| Crystal | Symmetry | System | Theory | Remark | Calculated band gap [eV] | experiment |
|---|---|---|---|---|---|---|
| Sr2YLaIr | P4/mmm | - | BLYP | - | 0.00 | - |
| tetragonal intermetallic KRb₃Sr₄Bi₄ | I4mm | +1.2% biaxial strain in the (001) plane | AM05 | - | 0.59 | - |
| InGaAl2N4 | I-4 | +1.5% biaxial strain in the (001) plane | GGA-PBEsol | - | 1.92 | - |
| Au2CdSiS4 | Pmn21 | - | HSE | - | 2.35 | - |
| L12 TiAl₃ | - | - | SCAN | - | 0.00 | TiAl3 (phase not stated): band gap = 0 eV (metallic, no gap) |
| tetragonal Ba₂GeO₄ | I4/mmm | - | HSE | - | 4.22 | - |
| rhombohedral Zn₇S₂Se₃Te₂ | R3m | - | HSE | - | 1.28 | - |
| Na2InAsIBr5 | P1 | - | HSE | - | 1.87 | - |
| cubic cesium rubidium arsenide (CsRb₂As) | Fm-3m | - | HSE | - | 1.20 | - |
| Ga5As4Sb | Imm2 | - | HSE | - | 0.91 | - |
| monoclinic Li₂SiSe₃ | Cc | - | LDA | - | 2.43 | - |
| trigonal H₂AsPZrO₆ | P3 | - | HSE06+D3 | - | 6.66 | - |
| orthorhombic intermetallic TiMo₂ | Cmmm | on the lattice of TiNb2 | HSE | - | 0.00 | - |
| orthorhombic scandium indium gallium nitride (Sc₃InGa₂N₆) | Pmmm | - | GGA-PBEsol | doubtful: the gap is so narrow that the bands may be crossed or inverted | 0.05 | - |
| Ta3Pt2 | Fmmm | - | GGA-PBEsol | doubtful: it relaxed to a cell whose proportions differ from the given one's by over 8% | 0.00 | - |
| SnGe3O4 | I4mm | - | rVV10 | - | 1.06 | - |
| orthorhombic HfSiC₂ | Pmc2₁ | - | vdW-DF3-opt2 | - | 0.26 | - |
| orthorhombic magnesium platinum oxide (Mg₂PtO₄) | Cmmm | - | GW (G0W0 from HSE06) | - | 4.75 | - |
| orthorhombic intermetallic Ti₄Mo₃Pt | Pmmm | - | HSE | - | 0.00 | - |
| NiAu3 | P63/mmc | - | HSE | - | 0.00 | - |
| Ca4PCl5 | C2/m | -2% uniaxial strain along [100] | HSE | - | 2.85 | - |
| cubic intermetallic NbNi₅ | F-43m | at 6 GPa | HSE | - | 0.00 | - |
| β-Sn | I41/amd | +2% biaxial strain in the (110) plane | HSE | - | 0.00 | unstrained Sn (I41/amd): band gap = 0 eV (a metal, no gap) |
| SiO2 | R32 | at 5 GPa | OFR2 | - | 5.49 | SiO2 (phase not stated) at ambient pressure: band gap = 9.0 eV (300 K) |